Calculated properties

## InAl3O6 in R3, neutral In-on-Al antisite (site 2 of 3), 40-atom cell
DFT-PBEsol results
average outward relaxation of the first-neighbor shell around the defect: 0.149 Å
maximum change in position of a host atom: 0.206 Å

## WMoO6 in P4mm, neutral W-on-Mo antisite, 32-atom cell
DFT-PBEsol results
average outward relaxation of the first-neighbor shell around the defect: 0.011 Å
maximum change in position of a host atom: 0.018 Å

## TiHfCN in R3m, no. 160, neutral N on the C site, 28 atoms per supercell
DFT-r2SCAN results
average outward relaxation of the first-neighbor shell around the defect: 0.017 Å
maximum change in position of a host atom: 0.031 Å

## Ga5AlP6 in P3m1, no. 156, neutral P vacancy (site 5 of 6), 48 atoms per supercell
DFT-PBE results
average outward relaxation of the first-neighbor shell around the defect: -0.113 Å
maximum change in position of a host atom: 0.273 Å

## inverse perovskite Sc3AlC, neutral C on the Al site, 40 atoms per supercell
DFT-PBE results
average outward relaxation of the first-neighbor shell around the defect: -0.003 Å
maximum change in position of a host atom: 0.117 Å

## Ti3SnS8 in P-3m1, neutral Sn-on-S antisite (next to 3 Ti), 36-atom cell
PBE+D3(BJ) results
average outward relaxation of the first-neighbor shell around the defect: 0.393 Å
maximum change in position of a host atom: 0.394 Å

## MnSe in P-3m1, no. 164, neutral Mn vacancy, 36 atoms per supercell
DFT-PBEsol results
average outward relaxation of the first-neighbor shell around the defect: 0.018 Å
maximum change in position of a host atom: 0.091 Å

## MoReSn2S8 in P3m1, no. 156, neutral S on the Sn site (site 2 of 2), 36 atoms per supercell
PBE+D3(BJ) results
average outward relaxation of the first-neighbor shell around the defect: -0.034 Å
maximum change in position of a host atom: 0.404 Å

## MgZnSe2 in P3m1, no. 156, neutral Mg vacancy (site 3 of 3), 36 atoms per supercell
DFT-PBE results
average outward relaxation of the first-neighbor shell around the defect: -0.101 Å
maximum change in position of a host atom: 0.143 Å

## SnGe3SSe3 in Pm, no. 6, neutral Se vacancy (next to 1 Ge and 2 Sn), 32 atoms per supercell
rVV10 results
average outward relaxation of the first-neighbor shell around the defect: -0.402 Å
maximum change in position of a host atom: 0.463 Å

## Ge3Si3N8 in Pm, no. 6, neutral Ge vacancy (site 3 of 3), 28 atoms per supercell
DFT-PBEsol results
average outward relaxation of the first-neighbor shell around the defect: 0.087 Å
maximum change in position of a host atom: 0.155 Å

## BaGa4Se7 in Pc, neutral Se vacancy (site 4 of 7), 24-atom cell
DFT-r2SCAN results
average outward relaxation of the first-neighbor shell around the defect: -0.185 Å
maximum change in position of a host atom: 0.640 Å

## Ge3Si13 in Cm, neutral Ge vacancy (next to 3 Ge and 1 Si), 32-atom cell
DFT-PBEsol results
average outward relaxation of the first-neighbor shell around the defect: -0.216 Å
maximum change in position of a host atom: 0.429 Å

## TiNiSi2 in P4/mmm, no. 123, neutral Si on the Ti site, 32 atoms per supercell
DFT (LDA) results
average outward relaxation of the first-neighbor shell around the defect: -0.077 Å
maximum change in position of a host atom: 0.227 Å

## Ge3C2S2 in P3, no. 143, neutral S vacancy (3-fold site), 28 atoms per supercell
DFT-PBEsol results
average outward relaxation of the first-neighbor shell around the defect: -0.452 Å

## 2H-BaCoO3 in P6_3/mmc, no. 194, neutral Ba vacancy, 30 atoms per supercell
DFT-r2SCAN results
average outward relaxation of the first-neighbor shell around the defect: 0.056 Å
maximum change in position of a host atom: 0.085 Å